Simulation summary

Crystal & Case & Method & Remark & Result \\
\hline
the reaction cyclo[CH(SiH2)CHCHCHCH]* → cyclo[CH(SiH)CHCHCHCH]* + H* on Ni/Si-terminated NiSi(010) (axes b < a < c) & - & rev-vdW-DF2 & this method missed its lab check & Ea from the adsorbed reactant 0.29 eV \\
the reaction CH3CHNHCH3* → CH3CNHCH3* + H* on Ni-terminated δ-Ni2Si(100) (axes b < a < c) & - & optB88-vdW//rev-vdW-DF2 & the same calculation in rev-vdW-DF2 missed its lab check & Ea from the adsorbed reactant 0.90 eV \\
*CH3CH2CH2 → *CH3CHCH2 + *H over Rh(211) & - & rev-vdW-DF2 & this method missed its lab check & Ea from the adsorbed reactant 0.10 eV \\
the reaction Co(CH2CHCH2)(CO)2* → Co(CH2CHCH2)(CO)* + CO* on Co/Si-terminated CoSi(100) & - & r2SCAN+rVV10//rev-vdW-DF2 & the same calculation in rev-vdW-DF2 missed its lab check; the barrier may be too low, as DFT didn't follow the whole path; the slab's lower magnetic state isn't used & Ea from the adsorbed reactant 0.22 eV \\
surface reaction CH2CH* → C2H2* + H* on the Si-terminated IrSi(011) surface (axes b < a < c) & - & RPBE//rev-vdW-DF2 & - & Ea from the adsorbed reactant 1.17 eV \\
*SiCl(CH3)2 → *Si(CH3)2 + *Cl over Cu(111) & - & rev-vdW-DF2 & this method missed its lab check & Ea from the adsorbed reactant 0.28 eV \\
AlCl* → Al* + Cl* on Al-terminated Al3Ta(110) & - & r2SCAN+rVV10//rev-vdW-DF2 & the same calculation in rev-vdW-DF2 missed its lab check; the saddle is mainly another motion than the bond's breaking & Ea from the adsorbed reactant 0.24 eV; saddle-point energy with respect to the gaseous reactant -1.62 eV \\
the reaction CF2O* → CFO* + F* on Ir(111) & - & rev-vdW-DF2 & this method missed its lab check & Ea from the adsorbed reactant 0.08 eV; saddle-point energy with respect to the gaseous reactant -0.40 eV \\
bond-breaking step that turns adsorbed CH3CCH into adsorbed CH3CC plus hydrogen adatom on Al/Sc-terminated Al3Sc(111) & - & rev-vdW-DF2 & this method missed its lab check & Ea from the adsorbed reactant 1.39 eV; saddle-point energy with respect to the gaseous reactant -0.83 eV \\
reaction Ti(N(CH3)2)(Cp)* → Ti(N(CH3)2)* + (Cp)* on Al-terminated γ-TiAl(110) & - & r2SCAN+rVV10//rev-vdW-DF2 & the same calculation in rev-vdW-DF2 missed its lab check; the energy of spin polarization is rev-vdW-DF2's; the slab's lower magnetic state isn't used & Ea from the adsorbed reactant 2.35 eV \\
the reaction Al(EtCp)(CH3)* → Al(EtCp)* + CH3* on Al/Co-terminated CoAl(110) & - & optB88-vdW//rev-vdW-DF2 & the same calculation in rev-vdW-DF2 missed its lab check; a much lower path may exist & Ea from the adsorbed reactant 1.49 eV \\
reaction Al(acac)Cl* → Al(acac)* + Cl* on Al-terminated RuAl(100) & acac: acetylacetonate & rev-vdW-DF2 & this method missed its lab check; the saddle has no imaginary mode on a rigid slab & Ea from the adsorbed reactant 0.75 eV \\
NH(a) → H(a) + N(a) dissociation step on the Si-terminated CoSi2(111) facet & - & optB88-vdW//rev-vdW-DF2 & the same calculation in rev-vdW-DF2 missed its lab check & Ea from the adsorbed reactant 1.69 eV \\
reaction AlCl3* → AlCl2* + Cl* on Al-terminated θ-CuAl2(001) precovered with 15.7 Al per nm² & supercell area of 1.46 nm² & RPBE//rev-vdW-DF2 & - & Ea from the adsorbed reactant 0.21 eV; saddle-point energy with respect to the gaseous reactant -0.75 eV; transition-state destabilization relative to the clean surface, both energies referenced to the gas (positive = less stable) 0.12 eV \\
the reaction (CH3)3CNH2* → CH3C(CH2)(CH3)NH2* + H* on Mo(110) precovered with 3.6 PF3 per nm² & 1.12 nm² cell & r2SCAN+rVV10//rev-vdW-DF2 & the same calculation in rev-vdW-DF2 missed its lab check on clean surfaces' barriers & Ea from the adsorbed reactant 0.61 eV; transition-state destabilization relative to the clean surface, both energies referenced to the gas (positive = less stable) -0.40 eV \\
the reaction SiF3* → SiF2* + F* on Si-terminated hexagonal MoSi2(10-11) & - & r2SCAN+rVV10//rev-vdW-DF2 & the same calculation in rev-vdW-DF2 missed its lab check & Ea from the adsorbed reactant 0.04 eV \\